DFT results

2H-aluminium nitride, Fe interstitial defect (Fe_i), in the q = +2 charge state; PBEsol; minimum principal value of the onsite force-constant tensor Φ_ii of the iron atom 20.3 eV/Å²; on-site force constant of Fe along the intermediate principal axis 28.7 eV/Å²; maximum principal value of the onsite force-constant tensor Φ_ii of the iron atom 28.7 eV/Å²